amorphous indium gallium zinc oxide with an atomic ratio of In:Ga:Zn = 2:1:3, Zn atom (neighbours O at 2.01, 2.01, 2.04, 2.11 and 2.16 Å; nearest metal Zn at 2.92 Å; 2.62 Å from the defect) at interstitial H (charge +1; as a hydroxyl; nearest metals Zn at 2.3 Å, Zn at 2.5 Å, Zn at 2.5 Å, Zn at 2.6 Å and Ga at 2.8 Å) by HSE06 on r²SCAN geometries (remark: such values missed their lab check; a learned potential made the glass) => quadrupole coupling C_Q of ⁶⁷Zn 13.9 MHz, field-gradient asymmetry η 0.75
amorphous In-Zn oxide (In:Zn = 1:2), Zn atom (bonded to 4 O; to 5 O without the defect; 3.02 Å from the defect) at interstitial H (charge -1; as a hydroxyl; nearest metals Zn at 2.4 Å, Zn at 2.5 Å, In at 2.9 Å, Zn at 3.0 Å and In at 3.1 Å) by HSE06 on r²SCAN geometries (remark: such values missed their lab check; a learned potential made the glass; it may ionize in a larger cell; metals trap two of the electrons, and in HSE06 such forms are almost never as stable as charge +1; includes a lasting rearrangement of the glass) => quadrupole coupling C_Q of ⁶⁷Zn 28.8 MHz